Calculated properties

Ag3Fe4O8 (silver iron oxide) [#12] by r2SCAN+U -> E_form -1.15 eV/atom
Li2CaZrO4 (lithium calcium zirconium oxide) [#119] by HSE06 -> E_form -2.84 eV/atom
Na3VO2F4 [#7] by r²SCAN -> E_form -2.87 eV/atom
vacancy-ordered double perovskite Rb2TeCl6 [Fm-3m] by r2SCAN+rVV10 -> E_form -1.56 eV/atom [experiment: formation enthalpy = -1237 kJ/mol (single crystal, 298 K)]